compound, case, theory, Bader charge of Si in the sixth atomic layer [e], Bader charge of the Si atom (in the ninth atomic layer) [e]
diamond(001)-(2×1):H, "neutral Si atom on C's site, periodic surface cell, 1.01 nm²", r2SCAN+rVV10, 3.07, 3.07